DFT results

| crystal | space group | case | functional | remark | result |
|---|---|---|---|---|---|
| Bi$_2$Sc$_6$PS$_3$ | No. 12 | - | PBEsol | - | volume 20 Å³/atom |
| GaBP$_2$ | No. 115 | -1.6% uniaxial strain along [100] | LDA | - | calculated band gap 0.0 eV |
| Al$_2$GaPAs$_2$ | No. 156 | +2.4% biaxial strain in the (0001) plane, other dimensions held | r2SCAN | - | calculated band gap 1.5 eV |
| Ca2YSe3 | C2/m | - | HSEsol | - | volume 24 Å³/atom |
| Ga$_2$CO | No. 115 | - | PBEsol | - | elastic constant C13 113.7 GPa; elastic constant C33 176.4 GPa; elastic constant C44 113.1 GPa; Poisson's ratio (Hill average) 0.260; longitudinal speed of sound in a polycrystal 6.785 km/s; transverse speed of sound in a polycrystal 3.862 km/s |
| ordered Sn$_{0.5}$Ge$_{0.5}$ | No. 12 | at 8 GPa | vdW-DF-cx | - | density of states within about 0.2 eV of the Fermi level 0.015 states/eV per atom |
| Al$_2$In$_2$N$_3$As | No. 35 | at 4.5 GPa | SG4 | - | volume 15 Å³/atom |
| PbO | Pnma | -3% biaxial strain in the (100) plane, other dimensions held | r2SCAN+rVV10 | doubtful | longest distance from Pb to its first shell of neighbours 2.435 Å |